First-principles data

1. bare Ru(0001) versus amorphous SiO2 with 4.1 OH per nm², initial uptake of dicobalt hexacarbonyl tert-butylacetylene with no inhibitor, precursor at 10 Pa: transition-state theory on optB88-vdW//r2SCAN+rVV10 (no better than guessing on published processes) (remark: r2SCAN+rVV10 missed its lab check on sticking probabilities; first steps on ideal surfaces, not a film's selectivity; one patch of a glass that a learned potential made; the slab has a lower form; this approach missed its lab check on selectivity; uptake on Ru(0001) may be too high; uptake on SiO2 may be too low) log10 uptake rate on Ru(0001) minus log10 uptake rate on SiO₂ at 250 °C 8.6, log10 uptake rate on Ru(0001) minus log10 uptake rate on SiO₂ at 350 °C 7.9